r²SCAN+D3(BJ) run on ordered Mg0.25Cd0.25Zn0.5O (space group Amm2) finished: harmonic mean of the directional hole effective masses = 0.679 m_e
mBJ run on Si2GeO6 (space group C222), +2% biaxial strain in the (010) plane, other dimensions held finished: electron effective mass m* = 0.61 m_e